Within r2SCAN+rVV10, RbLiCdTe2 (I-4m2) is found to have a largest eigenvalue of κ$_{lat}$ (r2SCAN, phonon BTE, T = 300 K) of 1.30 W m⁻¹ K⁻¹.

HgIn$_{4}$As$_{4}$Se (#160) (temperature: 300, grain: 20, mass of: Hg, mass: 114.8) was studied in Boltzmann equation in r2SCAN+rVV10, with Hg's mass set to 114.8 (remark: without scattering by electrons), where its κ$_{L}$ along b at 300 K (r2SCAN, phonon BTE, modified mass for one element) equals 3.75 W m⁻¹ K⁻¹, its κ$_{ph}$ ∥ c (300 K, phonon BTE, DFT-r2SCAN, modified mass for one element) equals 1.63 W m⁻¹ K⁻¹ and its average lattice thermal conductivity at 300 K for a grain size of 20 nm (BTE, r2SCAN, atomic mass of one element modified) equals 1.39 W m⁻¹ K⁻¹.